At the r²SCAN level, CdS in F-43m (in shear on (111) along [11-2], other stresses relaxed) shows a separation of the cadmium–sulfur neighbours most extended by the load when sheared to 38.5% strain of 2.585 Å, a separation of the cadmium–sulfur neighbours most extended by the load when sheared to 42% strain of 2.593 Å, a separation of the cadmium–sulfur neighbours most extended by the load when sheared to 43.5% strain of 2.597 Å, a separation of the cadmium–sulfur neighbours most extended by the load when sheared to 45.5% strain of 2.603 Å and a separation of the cadmium–sulfur neighbours most extended by the load when sheared to 49% strain of 2.612 Å.

At the HSE06 on r2SCAN geometries level, an O atom (bonded to 1 In, 1 Ga and 1 Zn; 3.61 Å from the defect) at interstitial H (charge -1; as a hydroxyl; nearest metals Ga at 2.2 Å, Zn at 2.4 Å, Zn at 2.5 Å, Ga at 2.5 Å and Zn at 2.6 Å) in a-InGaZnO (In:Ga:Zn = 1:2:1) (remark: such values missed their lab check; a learned potential made the glass; metals trap two of the electrons, and in HSE06 such forms are almost never as stable as charge +1; includes a lasting rearrangement of the glass) shows a C_Q (e²qQ/h) of ¹⁷O of 5.65 MHz.

At the LDA level, a bilayer of α-In2Se3-type Al2Te3 (fourfold side down) midway between AbBcA BcCaB and AbBcA CaAbC stacking (sites lettered from the bottom, anions in capitals) (remark: not checked against measurements; rough, as the gap is nearly or fully closed) shows a stacking energy relative to AbBcA BcCaB of 25.80 meV per unit cell, a vertical separation between the closest atomic planes of neighboring layers of 3.461 Å and an out-of-plane potential difference (top minus bottom, in vacuum) of -2060.6 mV.

According to PBEsol, an isolated Co adatom on Ru(0001) whose top layer contains Pt at a fraction of 1/4 (remark: the same calculation in r2SCAN+rVV10 missed its lab check on metal adatoms; the added element's arrangement is assumed) has an adatom adsorption energy E_ads (gas-phase atom as zero, negative if bound) of -4.753 eV.

At the PBEsol on HSE06 geometries level, Nb on Hf's site next to Sr on Hf's site in monoclinic HfO2 in P21/c (charge -2, spin 1/2, about C1 symmetry, nucleus: O with 1 Nb at 2.04 Å and 2 Hf at 2.06 to 2.12 Å, 2.04 Å from the atom with the most spin) (remark: the sign means little, as η is near 1) shows an eQV_zz/h at the ¹⁷O nucleus of 1.50 MHz.

At the r2SCAN-D4/SMD//B3LYP-D4 with 12 explicit outer waters level, the aqueous equilibrium [Ru(CH2N5)(H2O)5]⁺ ⇌ [Ru(CH2N5)(OH)(H2O)4] + H⁺ (ligand, in any protonation state: 5-aminotetrazolate) (remark: the same calculation in ωB97M-V/SMD missed its lab check; the method's mean absolute error on like measurements is 2.6 log units) shows a pKa (25 °C) of 5.0.

At the HSE06 level, the (C_B–Mg_B) defect complex in BN in F-43m, No. 216 (charge +1, spin 1/2, about Cs symmetry, nucleus: N with 4 B at 1.56 to 1.57 Å, 2.33 Å from the atom with the most spin, mean of 2 alike) shows a smallest-magnitude principal value of the ¹⁴N hyperfine tensor of 0.58 MHz, a ¹⁴N A-tensor eigenvalue of intermediate magnitude of 0.65 MHz, a largest-magnitude principal component of the nitrogen-14 hyperfine interaction of 14.6 MHz and a core polarisation term of the ¹⁴N isotropic HFCC of -4.52 MHz.

At the r2SCAN+rVV10 with HSE06 band edges level, the Mo_Pb defect in rock-salt PbS (remark: a charge may not be stable; a further charge may be stable; this method missed its lab check) shows a most positive thermodynamically stable charge state of 4 e.

According to r²SCAN, Pb substituting for Cu at the Σ9 (221)[1-10] symmetric tilt grain boundary in fcc Cu (one Pb atom per 0.39 nm² of boundary, pulled along its normal at 0 K with the lateral lattice held, 80-site bicrystal 5.1 Å across at its narrowest with boundaries 12 Å apart, strain counted from the clean bicrystal's length) has an interatomic distance of the Cu-Cu pair the load elongates most, at 0% strain of 2.63 Å and a largest void radius at 0% strain (measured to the nearest nucleus) of 2.0 Å.

At the LAK on r2SCAN geometries level, an O atom (bonded to 4 In; 3.13 Å from the defect) at an O vacancy (charge 0; the missing O was bonded to 4 In; nearest metals In at 1.4 Å, In at 2.0 Å, In at 2.4 Å, In at 2.5 Å and Zn at 3.3 Å) in amorphous In-Zn-O with In:Zn = 1:1 (remark: such values missed their lab check; a learned potential made the glass) shows a C_Q (e²qQ/h) of ¹⁷O of -0.91 MHz.

At the r²SCAN level, ZnO (P63mc) with Ce on 2.08% of the Zn sites (8.8×10²⁰ cm⁻³) (periodic array of neutral dopants, at the undoped r2SCAN lattice, site symmetry m, no spin-orbit coupling) (remark: not checked against measurements; another form is close in energy, and other methods may prefer it; the relaxation didn't fully converge) shows a Fermi energy referenced to the CBM (RBA, dopant-free host, same electron density) of 1.060 eV and a Fermi-level density of states N(EF) for the same number of electrons in rigid host bands of 1.7e+21 per eV per cm³.

According to r2SCAN ΔSCF on r2SCAN+rVV10 geometries, a C atom (in a molecule with no bond to the surface; bonded to N and 3 C; one of 2 alike) of intact adsorbed W(NtBu)2(NMe2)2 on β-Si3N4(0001) slab terminated by 6.0 NH2 and 6.0 NH per square nanometer of surface (coverage 0.67 per nm²) (remark: not checked against measurements) has a core-level C 1s binding-energy shift (relative to C bonded to N and 3 C in gaseous W(NtBu)2(NMe2)2) of -0.77 eV, an initial-state part of the C 1s shift (relative to C bonded to N and 3 C in gaseous W(NtBu)2(NMe2)2) of -0.08 eV and a final-state (screening) part of the C 1s shift (relative to C bonded to N and 3 C in gaseous W(NtBu)2(NMe2)2) of -0.69 eV.

According to DD-r2SCAN, the (Mg_Ga–Zn_Ga) defect complex in β-Ga2O3 in C2/m, No. 12 (in its lowest form at each charge) (remark: the pair may not be bound; its two charges lie on unlike sites or axes; not checked against measurements) has a trap level Et − Ev (−2/−1) of 2.38 eV, a pressure coefficient of the energy separation from the VBM up to the (-1/-2) level of -1 meV/GPa and a ∂(E_CBM − ε(-1/-2))/∂P of 46 meV/GPa.

According to RPBE//r2SCAN+rVV10, the reaction Mn(C2H5)2* → Mn vacancy + Mn(C2H5)2(g) at a top Mn atom (originally bonded to 5 Cl) on MnCl2 (10-14) surface (1.58 nm² cell) (remark: not checked against measurements; a state may be metastable) has a desorption energy of the volatile etch product of 0.13 eV.

According to HSE06, Re on Al's site in MgAl2O4 spinel in Fd-3m has a zero-phonon line for hole capture in charge state 0 of 4.62 eV, a lattice relaxation energy for hole capture by the 0 charge state of 1.09 eV, an avg. phonon energy (h⁺ capture at q = 0) of 84 meV, a lower bound to the Huang-Rhys S factor for hole capture at a centre in charge state 0 of 13.1, a classical nonradiative hole-trapping barrier (defect charge 0 before capture) of 2.85 eV and a PL band maximum ħω_max for radiative capture of a VBM hole in charge state 0 of 3.53 eV.

According to optB88-vdW//rev-vdW-DF2, the reaction NiCp2* → Ni(cyclo[CCHCHCHCH])(Cp)* + H* on Ni/Si-terminated NiSi(111) precovered with 3.9 I per nm² (1.54 nm² cell) (remark: the same calculation in rev-vdW-DF2 missed its lab check on clean surfaces' barriers) has an Ea from the adsorbed reactant of 0.96 eV and an ETS(covered) − ETS(clean), both relative to the gas phase of 0.38 eV.

At the r²SCAN level, the (N_O–Zr_Si) defect complex in alpha-quartz SiO2 (in its lowest form at each charge) (remark: depends on the cell's size; not checked against measurements) shows a relaxation volume in charge state +1 with the Fermi level at the valence band maximum of 12.5 Å3, a relaxation volume at charge +1, Fermi level at the bottom of the conduction band of 27.4 Å3, a formation energy shift per percent of tensile biaxial (001) strain, q = +1, at EF = EV of -115 meV/%, a strain derivative of the defect formation energy for uniaxial stress along [100] (tensile strain positive), charge state +1, EF at the VBM, minimum over defect orientations of -117 meV/% and an upper limit over orientations of the formation energy vs. tensile strain slope, uniaxial stress along [100], charge +1, Fermi energy at the valence band edge of 48 meV/%.

At the r2SCAN+rVV10 level, the etch step H2O2(g) → H2O (near the surface, with no covalent bond to it) + O (on the site's neighbour Si and a further Si), with the surface's Si-Si parted (the first reaction of H2O2 near the Si-Si back bond of (*Si)2(*SiH)SiH; biaxially strained by +2%) on (100) silicon with a 2×1 dimer reconstruction and every dimer atom singly H-terminated (1.23 nm² cell) shows a ΔZPE‡ (relative to the adsorbed state) of -0.05 eV, a zero-point vibrational energy (ZPVE) contribution to the transition state energy relative to isolated reactants of -0.03 eV, a ΔE_ZPE of adsorption into the pre-reaction state of 0.03 eV and a change in zero-point energy from the separated reactants to the product of 0.05 eV.

At the r²SCAN level, fluorine substituting for oxygen in amorphous indium gallium oxide with In:Ga = 1:2 (at an O site originally bonded to Ga at 1.83 Å, In at 2.06 Å, In at 2.15 Å) (remark: a learned potential made the glass; not checked against measurements; one site in one model; it settled at another place or with other bonds; includes a lasting rearrangement of the glass) shows a Fermi level, counted upwards from the conduction band minimum, at which the ion takes two electrons and parts into a neutral O vacancy and a distant ion (charge +1) of 0.42 eV.

At the ωB97X-D3(BJ) level, gaseous WCl5(py) (name: pentachloro(pyridine)tungsten) shows a Hirshfeld charge on W of 0.48 e, a lowest Hirshfeld partial charge on any Cl atom of -0.19 e, a most positive Hirshfeld charge on a single Cl atom of -0.12 e, a Hirshfeld partial charge on the C5H5N ligand of 0.27 e, a spin population (Hirshfeld) of the tungsten atom of 0.76 and a min. Hirshfeld spin on one Cl atom of -0.01.

According to RPBE//rev-vdW-DF2, the reaction CuCl* → Cu* + Cl* on Al/Cu-terminated η2-CuAl(001) (axes b < c < a) (remark: this method puts whole depositions too far uphill) has a reaction energy with each species adsorbed separately of 0.17 eV.

At the RPBE level, aluminum at the coincidence-lattice interface of rhodium (111) with the oxygen-terminated (0001) face of α-quartz SiO2 (one solute atom per 0.81 nm², matched at 13:4 surface cells, rotated by 13.9°, SiO2 strained by -1.5% and -1.5%) (remark: not checked against measurements; an idealized interface, with no sites tried inside the SiO2; may depend strongly on the coverage) shows an impurity segregation energy from substitutional solution in bulk rhodium, energetically most favourable site (negative if bound) of -2.55 eV.

At the RPBE on rescaled r2SCAN geometries level, an unsupported Ø 0.44 nm nanowire with [0001] axial orientation, made of Pd2Al3 in P-3m1, No. 164 (5 atoms per repeat, as Al3Pd2, 300 K, current along the wire) (remark: not checked against measurements) shows a ballistic Landauer conductance of 1.32 G₀, a ballistic Landauer conductance per cross-sectional area G/A of 0.645 ×10¹⁵ S/m², a ballistic conductance per unit area relative to bulk of 1.41 and a bulk-normalized conductivity (CRTA, same τ as bulk) of 1.09.

According to r²SCAN, the Al-Cl complex formed by replacing two Mo atoms with one Al and one Cl in Mo in Im-3m, No. 229 (108-site supercell) has a d(Al–Cl) in the lowest-energy structure found of 4.15 Å.

At the r²SCAN level, Re diffusing by the vacancy mechanism in ScAl in Pm-3m, No. 221 (starting from Re on Sc's site and a vacancy of Sc, whose lowest pair has Re moved to Al's site) shows a QTAIM (Bader) net atomic charge of Re at the saddle point of -3.56 e, a Re magnetic moment at the saddle point of 0 μB, a relaxation volume at the saddle point of -15.7 Å3, a minimum Re-Al distance at the transition state of 2.64 Å and a minimum Re-Sc distance at the transition state of 2.83 Å.

According to r2SCAN+rVV10, rock-salt Zn0.67Mg0.33O with 4.17% Sc substitution and 2.08% compensating cation vacancies (both per cation site) (stress-free, one quasi-random Zn29Mg16Sc2O48 cell) has an effective coordination of O atoms of 5.8 and a mean O bond length of 2.116 Å.

According to binary-encounter-Bethe (BEB) theory on G0W0 levels//ωB97X-D3(BJ), gaseous NbO2 (name: niobium dioxide) (remark: not checked against measurements) has a peak value of the total electron ionisation cross-section Q_ion of 8.49 Å² and an incident electron energy at maximum ionization cross section of 82 eV.

According to LAK ΔSCF on r2SCAN geometries, the metal atom (of those within 4 Å) whose 1s level changes most at interstitial H (charge +1) in amorphous In-Ga-Zn oxide (In:Ga:Zn = 1:4:1) (remark: not checked against measurements; a learned potential made the glass; without the cell's charged background, about 0.2 eV higher per unit of positive charge; some sites include a lasting rearrangement of the glass) has a Zn 2p binding energy minus its mean value in the defect-free film (minimum over 5 Zn sites) of -0.30 eV and a ΔBE(Zn 2p) relative to the Zn mean in the defect-free film (max of 5 Zn sites) of 1.01 eV.

According to r²SCAN, HfO2 (polar orthorhombic Pca2₁) doped with Be on 3.12% of the cation sublattice and charge-balanced by vacancies on 1.56% of O sites ((001) film at -2% biaxial strain, one quasi-random Hf31BeO63 cell, uniform polarization reversal through the tetragonal structure) (remark: the same calculation in r2SCAN+rVV10 missed its lab check; the tetragonal structure is distorted; real films switch at far lower fields) has an Ec,int from the path's maximum slope, forward direction of 15.3 MV/cm and an intrinsic coercive field from the maximum slope of the switching path, backward of 13.8 MV/cm.

According to r2SCAN+rVV10, an anatase TiO2 supercell of 16 formula units with 1 Nd substituting for Ti and 1 F for O (lowest arrangement found, stress-free, space group P1, the ideal anatase cell's axes a ≤ b) (remark: not checked against measurements; the cell is polar, so this may be a frozen ferroelectric's response; includes local shifts around the defects) has an ionic polarization calculated from formal charges of 2.6 μC cm⁻².

At the r²SCAN level, a Zn atom (bonded to 4 O; 3.36 Å from the defect) at an O vacancy holding one H (charge +1; as H on metal; the missing O was bonded to 1 In and 3 Zn; nearest metals Zn at 1.9 Å, Zn at 1.9 Å, In at 2.4 Å, Zn at 2.8 Å and In at 3.0 Å) in amorphous In-Zn-O with In:Zn = 1:2 (remark: such values missed their lab check; a learned potential made the glass; includes a lasting rearrangement of the glass) shows a QCC C_Q for Zn-67 of 9.4 MHz and an EFG asymmetry parameter η of 0.20.

According to r²SCAN, a Zn atom (bonded to 4 O; 2.80 Å from the defect) at interstitial H (charge -1; as a hydroxyl; nearest metals Ga at 2.4 Å, Ga at 2.5 Å, Zn at 2.8 Å, Ga at 2.8 Å and Zn at 3.3 Å) in amorphous Ga-Zn-O with Ga:Zn = 1:2 (remark: not checked against measurements; a learned potential made the glass; it may ionize in a larger cell; metals trap two of the electrons, and in HSE06 such forms are almost never as stable as charge +1; includes a lasting rearrangement of the glass; without the cell's charged background, about 0.2 eV higher per unit of positive charge; with the core hole its sign may differ) has a Zn 1s XPS binding energy shift (initial-state approximation) referenced to the mean of all Zn sites in the defect-free film of -0.17 eV and a ΔEB(Zn 1s, initial state) with respect to the same site in the defect-free cell of -0.10 eV.